Within r2SCAN+U, tetragonal Ag₂MnF₆ (P4₂/mnm) is found to have a hole mass (in the ab plane) of 9.1 m_e and a hole mass (along c) of 15 m_e.
Within r2SCAN+rVV10, monoclinic In₂GaF₅ (C2/c) is found to have a hole mass (at 2° from c) of 0.64 m_e, a hole mass (along b) of 3.6 m_e and a hole mass (at 2° from the normal to the bc plane) of 4.4 m_e.
Within DFT (r2SCAN), monoclinic LiBiB₂O₅ (C2/c) is found to have a hole mass (at 6° from [101]) of 2.0 m_e, a hole mass (along b) of 4.8 m_e and a hole mass (at 4° from [10−1]) of 5.6 m_e.
aurivilliusite (Hg₂OI) was studied in r2SCAN+rVV10, where its hole mass (at 7° from a) equals 0.70 m_e, its hole mass (along b) equals 0.89 m_e and its hole mass (at 7° from the normal to the ab plane) equals 2.1 m_e.
Within DFT (r2SCAN), tetragonal tristrontium silicate (P4/ncc) is found to have a hole mass (in the ab plane) of 1.6 m_e and a hole mass (along c) of 10 m_e.
monoclinic K₃Sm₂AcSe₆ (C2/m) was studied in r2SCAN+rVV10, where its hole mass (along a) equals 0.67 m_e, its hole mass (along b) equals 0.67 m_e and its hole mass (normal to the ab plane) equals 2.8 m_e.
Within DFT (r2SCAN), rhombohedral BiMg₂RhO₆ (R3) is found to have a hole mass (in the ab plane) of 3.6 m_e and a hole mass (along c) of 3.5 m_e.
orthorhombic scandium tantalate (Pnc2) was studied in DFT (r2SCAN), where its hole mass (along c) equals 2.4 m_e, its hole mass (along b) equals 8.2 m_e and its hole mass (along a) equals 13 m_e.
Within r2SCAN+rVV10, monoclinic KLiPbSe₂ (C2/m) is found to have a hole mass (at 3° from the normal to the bc plane) of 1.5 m_e, a hole mass (along b) of 1.7 m_e and a hole mass (at 3° from c) of 4.1 m_e.
Within r2SCAN+rVV10, Pb2Sb2S5 (Pnma) is found to have a hole mass (along b) of 0.46 m_e, a hole mass (along c) of 0.79 m_e and a hole mass (along a) of 4.7 m_e.
monoclinic indium(III) bromide (C2/m) was studied in r2SCAN+rVV10, where its hole mass (at 4° from [101]) equals 1.1 m_e, its hole mass (along b) equals 3.4 m_e and its hole mass (at 3° from [10−1]) equals 4.6 m_e.
KZn2(HPO4)(PO4) (P-1) was studied in DFT (r2SCAN), where its hole mass (at 15° from the normal to the ac plane) equals 3.6 m_e and its hole mass (at 10° from a) equals 10 m_e.
trigonal TlFeF₆ (P3̄1c) was studied in r2SCAN+U, where its hole mass (in the ab plane) equals 4.7 m_e and its hole mass (along c) equals 2.5 m_e.
Within DFT (r2SCAN), K2TiOS2 (C2/c) is found to have a hole mass (at 9° from c) of 0.37 m_e, a hole mass (at 9° from the normal to the bc plane) of 1.9 m_e and a hole mass (along b) of 7.7 m_e.
Within r2SCAN+U+rVV10, orthorhombic Cr₃Cl₅F (Cmmm) is found to have a hole mass (along b) of 5.5 m_e, a hole mass (along a) of 25 m_e and a hole mass (along c) of 37 m_e.
Within r2SCAN+rVV10, triclinic AsTeSe₂ (P1) is found to have a hole mass (at 33° from [11−1]) of 0.59 m_e, a hole mass (at 25° from b) of 1.4 m_e and a hole mass (at 11° from [111]) of 2.1 m_e.